Calculated properties

According to DD-PBE0 on HSE06 geometries, a pair made of the gallium vacancy and hydrogen in an interstitial position in beta-gallia in C2/m (charge -1, spin 1/2, on the Ga site with 4 O at a mean 1.84 Å, about Cs symmetry, nucleus: Ga with 4 O at 1.83 to 1.87 Å, 3.24 Å from the atom with the most spin, mean of 2 alike) (remark: the isotropic part lacks core polarization) has an isotropic ⁶⁹Ga hyperfine coupling a of -3.02 MHz and an axial ⁶⁹Ga hyperfine coupling b (A∥ = a + 2b) of 0.42 MHz.
According to HSE06 hybrid DFT, an arsenic-for-gallium substitution in wurtzite gallium(III) nitride (charge +1, spin 1/2, about C3v symmetry, nucleus: Ga with 4 N at 1.93 to 2.01 Å, 3.86 Å from the atom with the most spin, mean of 6 alike) (remark: this charge is never the stable one; the isotropic part lacks core polarization) has an isotropic ⁶⁹Ga hyperfine coupling a of -11.1 MHz and an axial ⁶⁹Ga hyperfine coupling b (A∥ = a + 2b) of 0.39 MHz.